Relaxed structures from a DFT study of interstitial O near the interface of SiO2 on GaN(1-100)

They can include metastable forms and reference structures, such as a clean host or a free molecule. Learned potentials proposed many of the starting structures, and made any amorphous part.

A periodic cell (Ga80H4N80O71Si35, charge +2), relaxed in r2SCAN:
270
Lattice="12.7344 0 0 0 10.3688 0 -0.7418 0.9081 25.2844" pbc="T T T"
N 10.904 4.682 0.424
Ga 10.91 2.713 0.591
N 4.586 4.812 0.621
Ga 10.948 7.926 0.637
Ga 1.394 8.041 0.591
N 1.458 10.031 0.6
Ga 1.405 2.791 0.685
N 7.726 4.598 0.698
N 1.401 4.742 0.663
Ga 7.738 7.999 0.729
N 10.849 9.879 0.668
Ga 4.593 2.864 0.798
Ga 4.541 8.028 0.764
N 4.619 9.986 0.824
Ga 7.732 2.687 0.946
N 7.697 9.952 0.915
Ga 12.523 0.233 1.497
Ga 9.351 5.344 1.536
Ga 12.489 5.418 1.464
N 12.514 2.182 1.579
Ga 6.174 5.405 1.639
Ga 2.976 5.472 1.575
N 9.353 7.296 1.62
N 12.556 7.372 1.587
Ga 9.348 0.203 1.726
Ga 2.984 0.27 1.683
N 9.406 2.144 1.731
N 2.984 2.221 1.685
N 2.923 7.413 1.661
N 6.155 7.352 1.676
Ga 6.14 0.251 1.831
N 6.114 2.188 1.838
N 12.505 4.791 3.349
Ga 12.507 2.829 3.412
N 2.969 4.813 3.426
N 9.348 4.777 3.419
Ga 12.53 8.012 3.416
N 12.524 9.976 3.381
Ga 9.368 2.826 3.52
Ga 2.961 2.859 3.497
N 6.15 4.8 3.491
Ga 2.935 8.027 3.486
Ga 6.146 8.001 3.517
Ga 9.348 7.976 3.463
N 9.345 9.929 3.535
N 2.96 9.984 3.5
Ga 6.144 2.854 3.607
N 6.142 9.947 3.615
Ga 1.351 5.438 4.33
Ga 10.946 5.427 4.339
Ga 7.764 0.238 4.449
Ga 10.962 0.234 4.377
Ga 1.349 0.261 4.366
Ga 4.531 0.257 4.45
N 1.353 2.215 4.384
N 10.959 2.189 4.415
Ga 4.542 5.448 4.389
Ga 7.766 5.427 4.381
N 1.353 7.389 4.409
N 4.533 7.393 4.418
N 7.757 7.372 4.41
N 10.954 7.377 4.383
N 4.531 2.209 4.461
N 7.771 2.194 4.45
Ga 1.35 2.86 6.218
Ga 10.929 2.853 6.237
N 1.354 4.813 6.19
N 4.547 4.815 6.233
N 7.752 4.805 6.228
N 10.927 4.807 6.197
Ga 1.357 8.039 6.241
Ga 7.745 8.029 6.25
Ga 10.942 8.03 6.227
N 1.355 9.995 6.216
N 10.939 9.984 6.226
Ga 4.539 2.865 6.274
Ga 7.756 2.854 6.271
Ga 4.531 8.037 6.258
N 4.531 9.987 6.276
N 7.745 9.98 6.277
Ga 9.347 5.448 7.147
Ga 2.941 5.458 7.13
Ga 6.153 5.452 7.14
Ga 12.507 5.455 7.139
N 9.352 7.399 7.149
Ga 2.933 0.27 7.156
Ga 6.137 0.267 7.153
Ga 9.352 0.265 7.152
Ga 12.517 0.266 7.154
N 2.937 2.221 7.154
N 6.15 2.22 7.163
N 9.347 2.219 7.185
N 12.509 2.219 7.163
N 2.939 7.41 7.194
N 6.135 7.402 7.155
N 12.521 7.406 7.197
Ga -0.245 2.878 8.988
Ga 2.941 2.876 8.977
Ga 6.151 2.877 8.992
Ga 9.327 2.875 9.024
N -0.238 4.832 8.986
N 2.943 4.83 8.967
N 6.154 4.826 8.98
N 9.336 4.822 8.992
Ga 6.123 8.048 8.994
Ga -0.205 8.054 9.049
Ga 2.934 8.058 9.049
Ga 9.348 8.053 8.982
N -0.226 10.005 8.993
N 2.933 10.006 8.994
N 6.123 9.998 8.98
N 9.333 10.009 8.986
N 1.348 2.221 9.878
N 4.549 2.223 9.869
Ga 7.747 5.446 9.927
Ga 1.357 5.498 9.891
Ga 4.55 5.474 9.872
Ga 10.911 5.459 9.943
N 7.74 7.398 9.851
N 10.93 7.412 9.947
Ga 1.356 10.631 9.93
Ga 4.532 10.639 9.894
Ga 7.718 10.666 9.868
Ga 10.921 10.66 9.905
N 10.917 2.25 9.956
N 7.725 2.25 9.951
N 4.53 7.425 9.963
N 1.375 7.444 10.068
Ga 7.731 8.08 11.637
Ga 1.345 2.92 11.661
Ga 4.546 2.885 11.675
N 4.559 4.838 11.679
N 1.345 4.881 11.697
N 4.503 9.996 11.718
N 7.689 10.024 11.665
N 10.917 10.018 11.717
Ga 7.696 2.88 11.817
Ga 10.918 2.908 11.8
N 7.762 4.821 11.784
N 10.886 4.857 11.804
Ga 4.547 8.056 11.828
Ga 10.923 8.072 11.766
N 1.354 9.991 11.77
Ga 1.38 8.063 12.005
N 2.935 2.26 12.527
Ga 2.964 5.457 12.624
N 6.213 7.369 12.606
N 9.282 7.494 12.633
Ga 9.293 10.636 12.59
N -0.198 2.215 12.671
N 6.082 2.178 12.731
N 9.315 2.201 12.659
Ga 6.133 5.407 12.682
Ga -0.227 5.466 12.717
Ga -0.245 10.625 12.69
Ga 6.113 10.589 12.665
Ga 2.942 10.667 12.684
Ga 9.308 5.524 12.767
N -0.278 7.415 12.91
N 3.053 7.417 13.05
H 9.317 2.459 13.65
O 2.979 4.493 14.124
Si 2.922 2.913 14.174
O 6.078 4.419 14.222
O -0.085 4.458 14.203
O 6.001 9.576 14.177
O 9.099 9.832 14.183
H 2.895 10.28 14.181
Si 0.057 2.876 14.288
Si 6.3 8.006 14.258
Si 9.157 8.234 14.254
O -0.313 9.732 14.274
Si 5.788 2.851 14.366
Si 12.091 8.183 14.52
O 9.333 5.285 14.577
O 1.528 2.39 14.806
O 4.291 2.376 14.828
Si 3.537 7.503 14.837
O 5.121 7.104 14.918
O 7.762 7.667 14.889
O 10.552 7.822 14.939
O 11.71 2.132 15.229
O 6.683 2.113 15.458
O 2.663 6.469 15.704
O 3.573 8.928 15.657
O 0.126 7.578 15.784
Si 9.456 4.826 16.1
O 8.67 3.443 16.274
O 11.1 4.463 16.27
Si 11.696 2.087 16.834
Si 7.495 2.485 16.793
O 10.749 0.908 17.342
O 8.115 1.084 17.265
Si 2.608 6.325 17.333
Si 3.785 9.047 17.293
O 11.079 3.571 17.39
O 9.132 5.735 17.393
Si -0.076 7.537 17.404
O 0.424 2 17.478
O 2.62 10.081 17.737
O 3.574 7.527 17.846
O 3.149 4.915 17.886
O 1.087 6.506 17.86
O 0.178 9.043 17.947
O 6.674 3.148 18.018
O 11.221 7.11 17.965
O 5.182 9.527 17.972
Si 9.384 0.899 18.218
Si 9.915 6.442 18.642
Si 1.407 9.7 18.747
O 9.242 9.865 18.928
Si 0.663 2.129 19.09
O 9.481 2.141 19.262
Si 3.138 4.072 19.272
O 8.802 7.416 19.275
Si 5.976 2.683 19.416
O 1.865 3.118 19.362
O 4.451 3.163 19.353
O 6.066 1.091 19.544
Si 5.6 9.923 19.517
O 0.972 10.998 19.601
O 1.993 8.583 19.741
O 12.06 2.703 19.778
O 10.443 5.558 19.918
Si 8.521 8.847 19.939
O 6.91 9.085 20.037
Si 10.63 2.295 20.409
O 4.278 9.788 20.474
O 3.043 5.043 20.559
O 6.678 3.286 20.755
Si 3.051 8.808 20.937
O 10.806 0.827 21.017
O 8.243 5.317 21.228
O 5.538 5.591 21.174
Si 9.834 5.029 21.332
O 3.805 7.456 21.296
O 9.357 8.999 21.345
O 10.163 3.444 21.436
Si 3.989 5.899 21.525
Si 6.806 4.675 21.567
O 12.051 8.95 21.794
Si 10.672 9.827 21.85
O 2.069 9.246 22.131
O 10.413 5.701 22.73
Si 0.586 9.309 22.776
O 3.554 5.646 23.092
O 0.29 10.89 23.114
O 6.762 4.621 23.197
O 10.539 10.351 23.375
O 8.215 11.005 23.835
O 2.622 0.892 23.852
O 8.302 6.598 23.949
O 5.429 11.036 23.892
Si 9.91 6.431 24.096
O 5.655 6.79 24.104
O 0.583 8.438 24.14
Si 6.932 5.83 24.242
Si 9.75 1.007 24.298
Si 1.086 1.294 24.255
Si 4.058 6.558 24.328
O 10.089 2.574 24.367
O 0.788 2.859 24.367
O 10.484 7.886 24.379
Si 6.861 1.136 24.547
Si 4.032 1.282 24.497
O 4.105 2.876 24.55
O 3.478 8.035 24.493
H 7.068 8.679 24.491
O 6.961 2.705 24.683
H 0.686 5.979 24.977

A periodic cell (Ga80H4N80O71Si35, charge +2), relaxed in r2SCAN:
270
Lattice="12.7344 0 0 0 10.3688 0 -0.7418 0.9081 25.2844" pbc="T T T"
N 10.884 4.68 0.418
Ga 10.914 2.71 0.583
N 4.566 4.845 0.584
Ga 10.948 7.913 0.631
Ga 1.397 8.022 0.637
N 10.866 9.865 0.636
N 1.482 10.007 0.611
Ga 1.41 2.776 0.66
N 7.699 4.6 0.688
N 1.394 4.729 0.656
Ga 7.745 8.018 0.735
Ga 4.594 2.885 0.774
Ga 4.546 8.069 0.822
N 4.63 10.014 0.832
Ga 7.743 2.692 0.926
N 7.707 9.976 0.9
Ga 12.534 0.219 1.483
Ga 9.333 5.339 1.528
Ga 12.482 5.402 1.458
N 12.521 2.169 1.565
Ga 6.16 5.415 1.627
Ga 2.969 5.465 1.575
N 9.347 7.293 1.621
N 12.543 7.353 1.597
Ga 9.368 0.199 1.708
Ga 2.994 0.279 1.69
N 9.411 2.14 1.719
N 2.991 2.228 1.671
N 2.93 7.405 1.691
N 6.167 7.364 1.684
Ga 6.152 0.267 1.829
N 6.118 2.201 1.815
N 12.516 4.771 3.343
Ga 12.525 2.81 3.4
N 2.985 4.8 3.424
N 9.356 4.763 3.41
Ga 12.538 7.994 3.421
N 12.541 9.957 3.371
Ga 2.978 2.848 3.489
Ga 9.385 2.812 3.51
N 6.162 4.795 3.478
Ga 2.952 8.016 3.509
Ga 6.173 7.996 3.527
Ga 9.366 7.964 3.465
N 9.365 9.917 3.519
N 2.982 9.972 3.502
Ga 6.164 2.849 3.592
N 6.165 9.941 3.607
Ga 1.363 5.416 4.324
Ga 10.958 5.405 4.333
Ga 1.365 0.24 4.361
Ga 4.553 0.244 4.448
Ga 7.786 0.224 4.441
Ga 10.98 0.215 4.368
N 1.371 2.193 4.37
N 4.554 2.194 4.445
N 7.786 2.179 4.437
N 10.975 2.169 4.401
Ga 4.56 5.432 4.385
Ga 7.78 5.412 4.375
N 1.364 7.368 4.411
N 4.559 7.378 4.421
N 7.777 7.357 4.415
N 10.964 7.355 4.386
Ga 1.382 2.828 6.205
Ga 10.959 2.822 6.225
N 1.385 4.782 6.183
N 4.588 4.786 6.226
N 7.782 4.778 6.221
N 10.955 4.776 6.191
Ga 1.387 8.008 6.241
Ga 10.971 8 6.229
N 1.388 9.963 6.209
N 10.969 9.953 6.216
Ga 4.579 2.837 6.262
Ga 7.787 2.826 6.262
Ga 4.58 8.01 6.261
Ga 7.784 8.002 6.258
N 4.572 9.958 6.271
N 7.778 9.952 6.268
N -0.195 2.182 7.144
N 2.974 2.184 7.129
Ga -0.198 5.416 7.133
Ga 2.977 5.421 7.114
Ga 6.191 5.419 7.145
Ga 9.378 5.413 7.144
Ga -0.188 10.599 7.143
Ga 2.967 10.605 7.144
Ga 9.383 10.6 7.145
N 6.184 2.187 7.158
N 9.376 2.184 7.172
N -0.184 7.368 7.193
N 2.98 7.373 7.175
N 6.178 7.37 7.168
N 9.386 7.364 7.159
Ga 6.175 10.603 7.155
N 2.999 4.781 8.945
Ga -0.201 2.83 8.969
Ga 2.997 2.829 8.952
Ga 6.2 2.834 8.991
Ga 9.366 2.828 9.013
N -0.195 4.786 8.981
N 6.208 4.784 8.987
N 9.379 4.777 8.987
Ga -0.161 8.005 9.044
Ga 3.01 8.013 9.021
Ga 6.188 8.003 9.014
Ga 9.399 8.007 8.995
N -0.182 9.953 8.981
N 2.989 9.958 8.981
N 6.176 9.954 8.982
N 9.372 9.96 8.974
N 1.401 2.16 9.833
N 4.594 2.176 9.857
N 10.958 2.191 9.924
Ga 1.415 5.436 9.87
Ga 4.595 5.427 9.869
Ga 7.803 5.397 9.945
Ga 10.951 5.409 9.944
N 7.805 7.351 9.887
Ga 1.402 10.578 9.904
Ga 4.581 10.591 9.895
Ga 7.768 10.614 9.878
Ga 10.96 10.603 9.887
N 7.771 2.201 9.951
N 1.449 7.386 10.013
N 4.588 7.378 9.965
N 10.982 7.363 9.971
Ga 1.425 2.839 11.616
Ga 4.595 2.835 11.665
N 1.44 4.787 11.665
N 4.603 4.79 11.672
Ga 7.82 8.015 11.687
N 4.565 9.943 11.716
N 7.752 9.961 11.673
N 10.953 9.959 11.697
Ga 7.746 2.827 11.821
Ga 10.961 2.831 11.766
N 7.829 4.769 11.803
N 10.92 4.778 11.791
Ga 4.625 8.004 11.838
Ga 10.967 8.025 11.803
N 1.419 9.932 11.752
Ga 1.536 8.008 11.91
N 2.99 2.202 12.518
N 9.369 2.14 12.646
N -0.13 2.151 12.587
N 6.283 7.311 12.625
Ga -0.201 10.564 12.643
Ga 9.347 10.579 12.606
N 6.124 2.124 12.717
Ga -0.147 5.286 12.65
Ga 3.026 5.407 12.651
Ga 6.184 5.357 12.665
N -0.118 7.252 12.683
N 9.376 7.417 12.734
Ga 6.171 10.533 12.671
Ga 2.999 10.612 12.689
Ga 9.378 5.428 12.853
N 3.128 7.378 13.057
H 9.403 2.413 13.632
O 2.934 4.441 14.149
O 0.149 7.297 14.11
Si 0.071 2.769 14.229
Si 2.93 2.855 14.168
O -0.117 4.357 14.2
O 6.03 4.382 14.187
O 6.062 9.514 14.179
O 9.127 9.784 14.198
H 2.948 10.211 14.177
Si 5.797 2.809 14.34
Si 6.348 7.943 14.28
Si 9.207 8.194 14.344
O 12.284 9.806 14.265
O 9.434 5.048 14.631
O 1.536 2.284 14.764
O 4.304 2.327 14.817
O 5.156 7.056 14.935
Si 3.59 7.516 14.89
O 7.802 7.599 14.931
O 11.651 2.006 15.044
Si 12.063 8.438 15.034
O 10.55 7.86 15.17
O 6.715 2.096 15.42
O 3.713 8.935 15.72
O 2.667 6.531 15.77
Si 9.312 4.708 16.206
O 0.013 8.377 16.457
Si 11.391 2.362 16.598
O 10.352 3.556 16.634
O 7.874 4.079 16.561
Si 7.293 2.611 16.843
O 8.293 1.391 17.12
O 0.048 2.855 17.244
O 9.564 5.885 17.283
O 10.857 1.062 17.389
Si 2.554 6.405 17.404
Si 3.679 9.174 17.361
O 2.439 10.216 17.497
O 1.005 6.449 17.872
Si 0.009 7.728 17.945
O 3.266 5.094 18.016
O 3.307 7.72 17.97
O 6.289 2.798 18.072
Si 9.426 0.962 18.152
O 4.961 9.623 18.276
O 11.309 7.324 18.481
O 9.235 9.827 18.633
Si 9.978 6.462 18.732
Si 0.343 2.658 18.823
Si 1.524 10.167 18.838
O 0.546 8.895 18.899
O 0.701 1.124 19.084
O 4.028 2.835 19.211
O 1.512 3.624 19.26
Si 3.027 4.088 19.275
O 8.772 7.383 19.265
O 9.346 2.02 19.379
Si 5.594 2.57 19.502
O 11.777 3.031 19.679
Si 8.607 8.889 19.788
Si 5.591 9.857 19.799
O 5.816 1.068 20.001
O 10.314 5.449 19.964
O 7.034 9.157 19.958
O 2.584 9.97 20.012
Si 10.546 2.323 20.427
O 6.175 3.531 20.681
O 3.236 4.753 20.721
O 3.193 7.317 20.725
O 11.044 0.89 20.962
Si 3.13 8.899 21.064
O 4.704 9.329 21.073
O 8.096 5.255 21.246
O 5.487 6.018 21.197
O 9.472 9.128 21.154
Si 9.683 4.956 21.373
Si 3.87 6.037 21.413
O 9.979 3.366 21.522
Si 6.567 4.844 21.528
O 12.071 8.902 21.813
Si 10.769 9.886 21.769
O 2.058 8.961 22.262
O 10.321 5.659 22.731
Si 0.573 9.181 22.848
O 3.481 5.952 23.006
O 0.333 10.778 23.15
O 6.503 4.699 23.164
O 10.538 10.396 23.288
O 2.651 0.86 23.834
O 8.223 11.007 23.827
O 8.244 6.553 23.925
O 5.445 11.06 23.895
Si 9.854 6.416 24.089
Si 6.848 5.851 24.236
O 5.634 6.901 24.174
O 0.496 8.334 24.222
Si 9.764 1.007 24.265
Si 1.112 1.242 24.256
Si 4.031 6.679 24.325
O 10.105 2.572 24.364
O 0.795 2.805 24.357
O 10.403 7.886 24.356
Si 6.877 1.167 24.53
Si 4.043 1.29 24.492
O 4.091 2.886 24.532
O 3.464 8.152 24.533
H 7.112 8.707 24.492
O 6.999 2.741 24.642
H 0.679 5.992 24.979

A periodic cell (Ga80H4N80O71Si35, charge -1, net moment 1 μB), relaxed in r2SCAN:
270
Lattice="12.7344 0 0 0 10.3688 0 -0.7418 0.9081 25.2844" pbc="T T T"
N 10.897 4.728 0.395
Ga 10.912 2.756 0.578
Ga 10.937 7.962 0.634
Ga 1.391 8.068 0.635
N 10.858 9.916 0.636
N 1.475 10.058 0.601
Ga 1.41 2.821 0.678
N 7.714 4.634 0.696
N 1.403 4.773 0.661
N 4.583 4.868 0.666
Ga 7.739 8.042 0.67
Ga 4.601 2.91 0.806
Ga 4.553 8.093 0.819
N 4.63 10.044 0.819
Ga 7.738 2.722 0.932
N 7.706 10.012 0.885
Ga 12.525 0.262 1.489
Ga 9.343 5.385 1.529
Ga 12.484 5.445 1.458
N 12.515 2.211 1.557
Ga 2.966 5.503 1.605
N 9.342 7.333 1.593
N 12.539 7.395 1.583
Ga 9.353 0.235 1.709
Ga 2.994 0.307 1.692
N 9.413 2.177 1.705
N 2.987 2.256 1.673
Ga 6.181 5.451 1.667
N 2.922 7.444 1.676
N 6.17 7.395 1.672
Ga 6.158 0.289 1.828
N 6.122 2.226 1.823
N 12.503 4.797 3.328
Ga 12.511 2.837 3.402
N 2.967 4.821 3.43
N 9.349 4.787 3.391
Ga 9.35 7.986 3.432
Ga 12.524 8.021 3.414
N 12.528 9.985 3.357
Ga 9.375 2.837 3.504
Ga 2.966 2.868 3.498
N 6.157 4.813 3.491
Ga 2.94 8.041 3.502
Ga 6.164 8.015 3.511
N 9.353 9.942 3.502
N 2.967 9.997 3.49
Ga 6.154 2.865 3.601
N 6.152 9.963 3.595
Ga 1.345 5.438 4.329
Ga 10.942 5.428 4.325
Ga 7.776 0.239 4.437
Ga 10.963 0.234 4.365
Ga 1.35 0.259 4.361
Ga 4.542 0.258 4.449
N 1.355 2.213 4.359
N 4.539 2.211 4.438
N 7.782 2.196 4.425
N 10.962 2.189 4.388
Ga 7.777 5.432 4.376
Ga 4.546 5.452 4.393
N 1.348 7.388 4.385
N 4.544 7.396 4.394
N 7.773 7.374 4.382
N 10.946 7.376 4.352
Ga 1.356 2.834 6.205
Ga 10.935 2.829 6.22
N 1.352 4.787 6.167
N 4.555 4.793 6.216
N 7.767 4.782 6.202
N 10.925 4.782 6.164
Ga 1.357 8.015 6.225
Ga 4.545 8.016 6.241
Ga 7.77 8.013 6.22
Ga 10.939 8.011 6.196
N 1.359 9.972 6.191
N 7.763 9.963 6.248
N 10.946 9.964 6.196
Ga 4.548 2.841 6.262
Ga 7.769 2.832 6.255
N 4.543 9.967 6.254
N 2.944 2.187 7.12
N 6.163 2.191 7.132
N 12.511 2.185 7.129
Ga 2.942 5.426 7.116
Ga 6.169 5.422 7.121
Ga 9.355 5.417 7.136
Ga 12.5 5.42 7.12
N 2.945 7.375 7.137
N 6.166 7.369 7.091
N 9.362 7.368 7.126
N 12.506 7.37 7.135
Ga 2.939 10.601 7.149
Ga 6.152 10.606 7.138
Ga 9.363 10.601 7.143
Ga 12.521 10.602 7.144
N 9.355 2.187 7.164
N -0.254 4.767 8.944
N 2.94 4.777 8.938
N 6.18 4.772 8.943
Ga 6.17 8.006 8.924
N 6.152 9.956 8.947
Ga -0.237 2.817 8.964
Ga 2.947 2.821 8.953
Ga 6.163 2.825 8.97
Ga 9.338 2.821 9.011
N 9.346 4.768 8.968
Ga -0.222 8.002 8.987
Ga 2.934 7.99 9.006
Ga 9.367 8.003 8.967
N 2.942 9.942 8.963
N -0.221 9.954 8.965
N 9.351 9.959 8.964
N 1.355 2.137 9.822
N 4.56 2.153 9.819
Ga 4.564 5.421 9.825
N 7.763 7.342 9.82
N 4.593 7.367 9.806
N 7.734 2.195 9.933
N 10.924 2.181 9.93
Ga 1.336 5.443 9.861
Ga 7.763 5.39 9.913
Ga 10.915 5.393 9.938
N 10.935 7.347 9.925
N 1.326 7.382 9.926
Ga 1.372 10.547 9.931
Ga 4.541 10.569 9.871
Ga 7.736 10.608 9.856
Ga 10.94 10.589 9.902
Ga 1.347 2.805 11.609
Ga 4.553 2.788 11.631
N 1.29 4.74 11.635
N 4.597 4.718 11.601
Ga 7.767 8.009 11.616
N 7.723 9.957 11.646
Ga 4.601 8.011 11.665
N 4.532 9.948 11.686
N 10.94 9.923 11.709
Ga 7.702 2.82 11.802
Ga 10.931 2.825 11.775
N 7.779 4.759 11.768
N 10.881 4.772 11.79
Ga 10.953 7.97 11.765
N 1.383 9.925 11.766
Ga 1.381 7.988 11.911
N 3.032 7.165 12.221
N 2.939 2.223 12.499
Ga 2.96 5.328 12.485
N 6.225 7.324 12.546
N -0.187 2.105 12.62
N 9.324 2.119 12.633
Ga 6.12 5.368 12.609
N 9.306 7.385 12.625
Ga 6.125 10.531 12.632
Ga 9.319 10.549 12.585
N 6.089 2.122 12.719
Ga -0.214 5.348 12.715
Ga -0.213 10.503 12.703
Ga 9.32 5.407 12.812
Ga 2.971 10.556 12.761
N -0.251 7.297 12.884
H 9.347 2.398 13.616
Si 2.884 2.925 14.119
O 2.849 4.522 14.083
O 2.529 8.009 14.144
Si 0.023 2.755 14.237
O -0.252 4.329 14.228
O 6.05 4.418 14.159
Si 6.309 7.963 14.199
Si 9.202 8.132 14.238
O 6.107 9.547 14.155
O 9.169 9.731 14.18
Si 5.761 2.856 14.316
O -0.296 9.59 14.283
H 3.073 10.451 14.27
Si 12.169 8.03 14.521
O 9.362 4.968 14.603
O 1.51 2.357 14.772
O 4.26 2.454 14.809
O 7.779 7.572 14.833
O 5.097 7.135 14.852
O 10.599 7.679 14.906
O 11.676 1.913 15.097
Si 3.599 7.653 15.264
O 6.644 2.157 15.447
O 0.143 7.383 15.83
O 3.974 9.013 16.103
Si 9.313 4.684 16.188
O 3.072 6.483 16.257
Si 11.378 2.3 16.63
O 10.369 3.532 16.617
O 7.874 4.096 16.644
Si 7.263 2.628 16.853
O 8.304 1.431 17.074
O 9.6 5.887 17.24
O 0.028 2.752 17.323
Si 0.118 7.618 17.438
O 10.808 1.032 17.467
O 0.497 9.183 17.648
Si 3.98 9.257 17.672
Si 2.829 6.509 17.836
O 2.861 10.396 17.982
O 6.314 2.706 18.148
O 1.233 6.644 18.111
Si 9.364 1.074 18.2
O 11.455 7.36 18.207
O 5.377 9.708 18.348
O 3.609 7.832 18.383
O 3.445 5.193 18.538
Si 10.097 6.58 18.607
Si 1.432 10.028 18.648
Si 0.394 2.531 18.879
O 8.972 10.066 18.88
O 8.907 7.548 19.128
O 0.701 0.982 19.169
O 1.646 3.438 19.211
O 9.379 2.265 19.306
O 4.161 2.773 19.469
Si 3.098 3.972 19.537
Si 5.743 2.511 19.635
O 11.903 3.008 19.803
O 10.4 5.638 19.921
Si 8.575 8.908 19.915
O 1.766 9.081 19.891
Si 5.669 9.85 19.944
O 6.007 1.036 20.228
O 6.999 8.99 20.317
Si 10.537 2.436 20.429
O 6.409 3.507 20.729
O 4.336 9.43 20.792
O 10.851 0.954 20.972
O 3.122 7.114 20.974
Si 2.883 8.702 20.974
O 3.115 4.504 21.058
O 8.121 5.45 21.165
O 9.507 9.062 21.241
Si 9.717 5.134 21.309
O 5.398 5.861 21.269
O 9.985 3.539 21.47
Si 6.659 4.868 21.547
Si 3.805 5.831 21.625
O -0.639 9.015 21.783
Si 10.752 9.939 21.804
O 2.09 9.077 22.318
O 10.333 5.796 22.691
Si 0.58 9.282 22.848
O 0.333 10.88 23.131
O 6.685 4.718 23.168
O 3.447 5.793 23.209
O 10.559 10.446 23.32
O 2.644 0.94 23.836
O 8.228 11.071 23.807
O 8.261 6.637 23.943
O 5.44 11.111 23.874
Si 9.869 6.496 24.087
O 5.623 6.856 24.143
O 0.475 8.423 24.207
Si 9.76 1.062 24.278
Si 1.109 1.316 24.264
O 10.108 2.627 24.346
Si 6.892 5.887 24.257
O 10.426 7.958 24.347
O 0.787 2.877 24.358
Si 4.038 6.658 24.418
H 7.035 8.77 24.444
Si 6.877 1.201 24.529
Si 4.045 1.34 24.496
O 4.099 2.936 24.544
O 3.474 8.136 24.542
O 6.979 2.774 24.646
H 0.698 6.028 24.983
